- Cu4 Y1 (001) surface (I4/mmm), 4.4 Å thick layer: DFT-PBEsol density of states N(E) averaged over approximately EF ± 0.2 eV 0.576 states/eV per atom
- Mn1 Ni3 (100) surface (I4/mmm), 7.0 Å thick layer: DFT-PBEsol density of states N(E) averaged over approximately EF ± 0.2 eV 1.385 states/eV per atom, near-EF spin polarization -15.30 %, maximum local spin moment 3.729 μ_B
- Ge1 Ti5 (100) surface (Cmmm), 5.8 Å thick layer: DFT (LDA) density of states N(E) averaged over approximately EF ± 0.2 eV 1.327 states/eV per atom
- Cu1 Pb1 Y1, film, in (10-10) orientation,, ca. 8 Å thick, outermost copper exchanged for silver: DFT-PBEsol density of states N(E) averaged over approximately EF ± 0.2 eV 0.635 states/eV per atom
- Pt3 V2 Zn1 (110) surface (P4/mmm), 7.7 Å thick layer: BEEF-vdW density of states N(E) averaged over approximately EF ± 0.2 eV 1.042 states/eV per atom
- ordered Hf0.5Ti0.5Ge2 (010) surface (Amm2), 3.7 Å thick layer: DFT-PBEsol density of states N(E) averaged over approximately EF ± 0.2 eV 0.913 states/eV per atom
- Mg2CuNiGe2, (010) film, about 12 Å thick ({001} on the underlying tetragonal axes), with In for the outermost Mg: mBEEF (remark: doubtful) density of states N(E) averaged over approximately EF ± 0.2 eV 0.546 states/eV per atom
- Cu1 Ir8 (110) surface (I4/mmm), 11.4 Å thick layer: OFR2 density of states N(E) averaged over approximately EF ± 0.2 eV 1.320 states/eV per atom
- Ta3NbV (C2/m), (100) surface, 19.8 Å film: DFT-r2SCAN density of states N(E) averaged over approximately EF ± 0.2 eV 1.380 states/eV per atom
- MoPt2 (Immm), (100) surface, 5.5 Å film: DFT-HSE06 density of states N(E) averaged over approximately EF ± 0.2 eV 0.303 states/eV per atom
- Mo2 Re1 Se8 W1 (Pm), atomically thin sheet, 1 layer thick: r2SCAN+D3(BJ) density of states N(E) averaged over approximately EF ± 0.2 eV 0.344 states/eV per atom
- In1 La5 Se4 (110) surface (I4/m), 13.7 Å thick layer: r2SCAN+SOC density of states N(E) averaged over approximately EF ± 0.2 eV 0.448 states/eV per atom